Calculated properties

When the (001) surface of Fe2Pd6Ag (C2/m) (7.6 Å film) is calculated with DFT (LDA), the net magnetic moment μ is 0.96 μB/atom.